Q: What does HSE06 give for F on Te's site in Sr2TeF2 (I4/mmm)?
A: The transition level above valence band (+1/0) is 2.30 eV, the transition level below conduction band (+1/0) is 0.82 eV, the transition level above valence band (0/-1) is 2.93 eV and the transition level below conduction band (0/-1) is 0.19 eV.